AlRh (Pm-3m, #221), K diffusion via vacancies, substitutional on the Al site, paired with V_Al by optB86b-vdW on r2SCAN geometries (remark: not checked against measurements; an upper bound; activation energies built on it missed their lab check) → 3D migration barrier 1.79 eV, highest saddle-point energy for solute jumps, relative to the most stable solute–vacancy pair 0.59 eV
α-CaF2, migration of the Cd_Ca–Va_Ca pair, path: the lowest for long-range travel, charge -2 by HSE06 (remark: not checked against measurements) → activation barrier for hopping 2.01 eV
N2TaTi (I4_1/amd, #141), interstitial Mn (Mn_i) diffusion, alloy with an ordered atomic arrangement by optB86b-vdW on r2SCAN geometries (remark: not checked against measurements) → migration energy along [100] 0.64 eV, 3D migration barrier 0.69 eV, formation energy of the highest transition state for Mn migration, referenced to bulk Mn 6.29 eV
diffusion of the pair of substitutional C and a vacancy on Si sites in bulk MnP-type NiSi by r2SCAN (remark: not checked against measurements) → barrier to migration 0.84 eV
VN (P-6m2), Re migration by the vacancy mechanism, on V's site, paired with a vacancy of V by optB86b-vdW on r2SCAN geometries (remark: not checked against measurements; activation energies built on it missed their lab check) → migration energy along [001] 2.98 eV, upper limit on the migration energy for diffusion in all three dimensions 4.35 eV, highest saddle-point energy for solute jumps, relative to the most stable solute–vacancy pair 2.98 eV
diffusion of the pair of substitutional S and a vacancy on Al sites along the Σ5 (310)[001] symmetric tilt grain boundary in θ-CuAl2 by r2SCAN (remark: not checked against measurements; a path might leave an antisite behind) → migration barrier along [1-30] 2.49 eV, lowest-direction migration energy relative to bulk 0.61 eV, migration barrier in the easiest direction minus the bulk's, plus the segregation energy -1.01 eV
MoSi2 (I4/mmm, #139), Pd diffusion via vacancies, substitutional on the Si site, paired with V_Si by optB86b-vdW on r2SCAN geometries (remark: not checked against measurements; an upper bound; activation energies built on it missed their lab check) → in-plane migration barrier, (001) plane 0.82 eV, upper limit on the migration energy for diffusion in all three dimensions 2.36 eV, highest saddle-point energy for solute jumps, relative to the most stable solute–vacancy pair 0.29 eV
CNb (Fm-3m, #225), Ca diffusion via vacancies, substitutional on the Nb site, paired with V_Nb by r2SCAN (remark: not checked against measurements; activation energies built on it missed their lab check) → 3D migration barrier 4.89 eV, highest saddle-point energy for solute jumps, relative to the most stable solute–vacancy pair 3.67 eV